Calculated properties

When the Na(110)/NiSi2(111) interface is calculated with r²SCAN+rVV10, the W_sep is 1.47 J/m2, the metal–substrate work of adhesion Wa (not exceeding 2σ_metal) is 0.53 J/m2, the Young–Dupré contact angle is 0 ° and the interfacial spacing d is 2.15 angstrom. When RuAl(110) on HfC(001) (rock salt structure) is calculated with r²SCAN+rVV10, the W_sep is 2.98 J/m2, the metal–substrate work of adhesion Wa (not exceeding 2σ_metal) is 2.98 J/m2, the Young–Dupré contact angle is 84 ° and the interfacial spacing d is 1.71 angstrom. When I4mm BaSrTi2O6(100) [perovskite (110)] on P-4m2 CdZnTe2(100) [zincblende (110)] is calculated with r²SCAN+rVV10, the W_sep is 0.64 J/m2, the smallest cross-interface atomic separation is 1.95 angstrom and the interfacial dipole shift is -0.96 eV. When cubic TaIr3(111) grown on rhombohedral MoS2(0001) is calculated with r²SCAN+rVV10 (remark: this method failed a lab check: work of separation), the W_sep is 1.54 J/m2. When oP10-CrB4(001) grown on cubic PbS(110) is calculated with r²SCAN+rVV10 (remark: this method failed a lab check: work of separation), the W_sep is 1.49 J/m2. When cubic TiN(100) grown on cubic MnO(100) is calculated with r²SCAN+rVV10 (remark: this method failed a lab check: work of separation), the W_sep is 2.63 J/m2. When hexagonal Be(0001) grown on cubic SrTiO3(110) is calculated with r²SCAN+rVV10 (remark: this method failed a lab check: work of separation), the W_sep is 1.42 J/m2. When trigonal Te(10-10) grown on tetragonal Ba2CaWO6(110) is calculated with r²SCAN+rVV10, the W_sep is 0.61 J/m2, the smallest cross-interface atomic separation is 2.14 angstrom and the interfacial dipole shift is 2.32 eV. When chalcopyrite MgGeAs2(100) grown on monoclinic Al2O3(100) is calculated with r²SCAN+rVV10, the W_sep is 0.48 J/m2, the smallest cross-interface atomic separation is 2.02 angstrom and the interfacial dipole shift is 0.19 eV. We ran r²SCAN+rVV10 on rhombohedral AgInO2(01-12) grown on hexagonal ScAl3C3(10-14) and found that its W_sep is 2.96 J/m2, its smallest cross-interface atomic separation is 1.79 angstrom and its interfacial dipole shift is -0.80 eV. When fcc Cu(100) grown on cubic Ge(100) is calculated with r²SCAN+rVV10 (remark: this method failed a lab check: work of separation), the W_sep is 2.13 J/m2. We ran r²SCAN+rVV10 on the Cu(001)/BAs(110) interface (remark: this method failed its lab check) and found that its W_sep is 2.13 J/m2, its metal–substrate work of adhesion Wa (not exceeding 2σ_metal) is 2.13 J/m2 and its Young–Dupré contact angle is 87 °.